First-principles data

Formula  Case  Method  Remark  Result
HfF4(100) with one added HfF4 unit  ligand transfer F* + BCl3 → Cl* + BFCl2, which hands Cl to the added Hf atom (originally bonded to 6 F), 1.52 nm² cell  r2SCAN+rVV10  not checked against measurements  binding energy of the reactant on the surface before reaction (negative if bound) -0.95 eV; reaction energy from the separated reactants to the separated products -0.34 eV; ΔE from separated reactants to adsorbed products, prior to desorption -0.68 eV; E_des of the gaseous product 0.34 eV
H-terminated Si(001)-(2×1) stepped surface whose SB step edges are rebonded  reaction SiHCl(g) + H* → SiH2Cl* (insertion in a surface bond) at a surface Si atom that is rebonded to a step, 4.73 nm² cell  HSE06-D3(BJ)//r2SCAN+rVV10  not checked against measurements  pre-reaction adsorption energy, negative when bound -1.25 eV; energy change from the separated reactants to the product, at the best site located -2.65 eV
amorphous Si3N4 with 4.3 F and 4.3 NH per nm²  etch step (*N)SiF3 + COF2(g) → *N(COF) + SiF4(g) (COF2 breaking the last Si-N back bond; once the site has reacted with 2 HF), at the Si that starts bonded to F at 1.57, F at 1.58, F at 1.58 and N at 1.67 Å, whose 1.67 Å bond breaks, 1.16 nm² cell  rev-vdW-DF2//r2SCAN+rVV10  not checked against measurements; one patch of a glass that a learned potential made; one site of one small amorphous model; the surface is metastable, as it has a lower form  initial-state adsorption energy E_ad (negative for binding) -0.42 eV; reaction energy ΔE at the most favourable site found (isolated reactants to isolated products) -1.00 eV
α-cristobalite SiO₂(101) with single silanols (one OH per surface Si) at 4.9 per nm²  reaction O-Hf(MeCp)2(OMe)* + H2S → O-Hf(MeCp)2(SH)* + MeOH (co-reactant's ligand exchange; following O-H* + Hf(MeCp)2Me(OMe) → O-Hf(MeCp)2(OMe)* + CH4; the grafted Hf is bonded to one O of the surface), 1.63 nm² cell  RPBE//r2SCAN+rVV10  not checked against measurements  pre-reaction adsorption energy, negative when bound 0.04 eV; reaction energy from separated reactants to separated products -0.06 eV; reaction energy ΔE, separated reactants → separated products, at the most favorable site found -0.06 eV; energy of the adsorbed products relative to the separated reactants, before desorption -0.15 eV; product desorption energy 0.08 eV
fluorinated (101̄0)-oriented wurtzite ZnO, fluorine areal density 11.9×10¹⁴ cm⁻²  ligand transfer F* + NbCl5 → Cl* + NbFCl4, which hands Cl to a top Zn atom (originally bonded to 4 F and 1 O), 1.34 nm² cell  HSE06-D3(BJ)//r2SCAN+rVV10  not checked against measurements; a ligand has nearly transferred in the adsorbed state; the surface is metastable, as it has a lower form  binding energy of the reactant on the surface before reaction (negative if bound) -1.67 eV
Si(001)-(2×1) with all other surface sites capped by H  reaction SiH3CH3(g) → SiH3* + CH3* (dissociative adsorption) at neighbouring atoms of two dimers in one row (bare Ge and bare Ge), 2.36 nm² cell  RPBE//r2SCAN+rVV10  not checked against measurements  pre-reaction adsorption energy, negative when bound 0.08 eV; energy of reaction, from isolated reactants to product -1.29 eV
hydroxylated hexagonal La₂O₃(0001) surface with 10.0 OH/nm²  reaction O-H* + Ta(NtBu)(NEt2)3 → O-Ta(NtBu)(NEt2)2* + HNEt2 (first ligand exchange), 1.20 nm² cell  RPBE//r2SCAN+rVV10  not checked against measurements  pre-reaction adsorption energy, negative when bound 2.02 eV; reaction energy from separated reactants to separated products -0.18 eV; reaction energy ΔE, separated reactants → separated products, at the most favorable site found -0.28 eV; energy of the adsorbed products relative to the separated reactants, before desorption 1.89 eV
hydroxylated β-Ga2O3(010), with 5.8 terminal OH and 5.8 bridging OH per nm²  reaction O-H* + InCp → O-In* + CpH (first ligand exchange), 1.37 nm² cell  RPBE//r2SCAN+rVV10  not checked against measurements  pre-reaction adsorption energy, negative when bound 0.21 eV; reaction energy from separated reactants to separated products -0.38 eV; reaction energy ΔE, separated reactants → separated products, at the most favorable site found -0.38 eV; energy of the adsorbed products relative to the separated reactants, before desorption -0.20 eV; product desorption energy -0.18 eV
Cl-covered Ge(001)-2×1  reaction GeH4(g) + Cl* → H* + GeH3Cl(g) (exchange with a surface group; the two bonds swap partners) at a surface Ge atom, 2.56 nm² cell  RPBE//r2SCAN+rVV10  not checked against measurements  pre-reaction adsorption energy, negative when bound 0.20 eV; reaction energy from separated reactants to separated products -0.11 eV; energy of the adsorbed products relative to the separated reactants, before desorption 0.62 eV; product desorption energy -0.74 eV
clean GaAs(001)-(2×4)β2  reaction SiH4(g) → SiH3* + H* (dissociative adsorption; SiH3 goes to the As atom and H to the Ga atom) at a threefold atom at the trench's edge and the dimer atom that it bears (bare Ga and bare As), 2.55 nm² cell  r2SCAN+rVV10  not checked against measurements  pre-reaction adsorption energy, negative when bound -0.34 eV; energy of reaction, from isolated reactants to product -0.70 eV
4H-SiC(0001̄) covered by adsorbed hydrogen  reaction SiH4(g) + H* → SiH3* + H2(g) (exchange with a surface group; the molecule's Si atom gives one of its own H atoms to the leaving group, and takes the surface's) at a surface C atom, 0.98 nm² cell  HSE06-D3(BJ)//r2SCAN+rVV10 with a CCSD(T) cluster correction  not checked against measurements  reactant E_ad (negative for exothermic adsorption) -0.21 eV; reaction energy from separated reactants to separated products -0.30 eV; reaction energy ΔE_r before product desorption, referenced to the separated reactants -0.36 eV; gaseous product desorption energy 0.06 eV
hydrogen-covered Si₀.₇₅Ge₀.₂₅ (001) surface with 2×1 periodicity, apart from the reaction site, with in-plane lattice constrained to silicon (ε = −1.0%)  reaction SiHCl3(g) → SiHCl2* + Cl* (dissociative adsorption) at the two atoms of one dimer (bare Ge and bare Ge), 2.36 nm² cell  RPBE//r2SCAN+rVV10  not checked against measurements; one random arrangement of the alloy  pre-reaction adsorption energy, negative when bound 0.15 eV; energy of reaction, from isolated reactants to product -0.66 eV